Formula & Space group & Method & m_h* (harmonic average over directions) [m_e] \\
\hline
MgCu2SiSTe3 & Cm & BEEF-vdW & 0.320 \\